Computed values

compound & symmetry & case & functional & remark & result \\
\hline
Sn5Si7 & Cm & at 1.5 GPa & LDA & - & volume 25.6 Å3/atom \\
Al$_{4}$Co & I4/mmm & - & PBEsol & without LO-TO splitting & maximum zone-center phonon frequency (no LO-TO splitting) 336 cm⁻¹ \\
V$_{2}$WC$_{3}$ & Cm & - & HSE06 & - & electronic density of states near the Fermi level (within about 0.2 eV) 0.368 states/eV per atom \\
Zn$_{2}$Mg$_{2}$SeTe$_{3}$ & P$\bar{4}$m2 & - & MACE-MPA-0 (machine-learned potential) & - & E$_{form}$ -0.72 eV/atom \\